{"formula": "amorphous InGaZnO4 of low density (5.53 g/cm³)", "case": "O atom (bonded to 1 Ga and 2 Zn; 2.75 Å from the defect) at an O vacancy holding one H (charge +1; as H on metal; the missing O was bonded to 2 In and 1 Zn; nearest metals In at 1.9 Å, In at 2.0 Å, In at 3.2 Å, Zn at 3.4 Å and In at 3.4 Å)", "xc": "r2SCAN", "remark": "not checked against measurements; a learned potential made the glass; includes a lasting rearrangement of the glass; without the cell's charged background, about 0.2 eV higher per unit of positive charge; with the core hole its sign may differ", "O 1s binding energy shift in the initial-state approximation, relative to the O mean in the pristine film [eV]": -0.15, "initial-state O 1s core-level binding energy shift relative to the same atom in the defect-free structure [eV]": -0.20}